Computed values

| compound | system | functional | remark | core-level Ni 2p3/2 binding-energy shift (relative to the substrate's own line) [eV] | initial-state part of the Ni 2p3/2 shift (relative to the substrate's own line) [eV] | final-state (screening) part of the Ni 2p3/2 shift (relative to the substrate's own line) [eV] |
|---|---|---|---|---|---|---|
| bare NiSi(010), in the setting Pnma, whose b is the shortest axis | surface Ni atom (bonded to 4 Si, and to I of the adsorbate; 0.1 Å above the adsorbate-free surface's top heavy atom) beside reacted SiH2I2 (split into SiH2 (on Ni and Si), I (on Ni) and I (on Si)), coverage 0.89 per nm² | r2SCAN ΔSCF on r2SCAN+rVV10 geometries | its lab check passed, but had no case like this; the thin slab distorts; the surface is metastable, as it has a lower form; other products may be lower | -0.83 | -0.80 | -0.03 |